| Crystal | Space group | Theory | Remark | Highest phonon wavenumber at q = 0 (without LO–TO splitting) [cm⁻¹] |
|---|---|---|---|---|
| hexagonal HfMoN2 | P-6m2 | PET-OMat-S (machine-learned potential) | without LO-TO splitting | 592 |
| trigonal Ga6P3As2Sb | P3m1 | PET-OMAD-S (machine-learned potential) | without LO-TO splitting | 356 |